DFT results

Task: estimate the HSE12 result for CrPt₂Pd (space group P4/mmm).
Answer: volume 15 Å³ per atom

Q: What does HSE give for V₂Fe (space group P3̄m1) (at 7.5 gigapascals)?
A: The volume is 11 Å³ per atom.

Task: estimate the HSE result for TaPd5 (space group Cmmm) (+0.8% biaxial strain in the (010) plane).
Answer: volume 15 Å³ per atom

Task: estimate the r²SCAN result for Zr2VAuN (space group P4/mmm).
Answer: volume 16 Å³ per atom

Q: What does r2SCAN+SOC give for Rh2SbAsSe2 (space group P21)?
A: The volume is 19 Å³ per atom.

Task: estimate the MACE-MPA-0 (machine-learned potential) result for Ni4Al3In5 (space group P-43m).
Answer: volume 18 Å³ per atom

Q: What does PET-OMAD-S (machine-learned potential) give for SnSi3CGe3 (space group Amm2)?
A: The volume is 18 Å³ per atom.

Task: estimate the LDA result for MgSnTe₂ (space group R3̄m).
Answer: volume 28 Å³ per atom

Q: What does GAM give for LiSrP (space group P-6m2)?
A: The volume is 23 Å³ per atom.

Task: estimate the r2SCAN+rVV10 result for Cr₂MoVN₄ (space group P3m1) (+1.6% equibiaxial strain in (0001)).
Answer: volume 9 Å³ per atom

Task: estimate the GGA-PBEsol result for BaAsF (space group Cmcm).
Answer: volume 23 Å³ per atom

Task: estimate the MACE-MPA-0+D3(BJ) (machine-learned potential) result for HfSnPtSe₆ (space group Cm).
Answer: volume 24 Å³ per atom

Q: What does SCAN+rVV10 give for Y₂BiO₂ (space group I4/mmm)?
A: The volume is 20 Å³ per atom.

Task: estimate the HSE03+SOC result for HfLi₃CuZn (space group R3m).
Answer: volume 15 Å³ per atom

Task: estimate the TPSS result for Ca2ZnY (space group P4mm).
Answer: volume 31 Å³ per atom

Task: estimate the HISS+SOC result for MgCu₂SiTe₃Se (space group Cm).
Answer: volume 26 Å³ per atom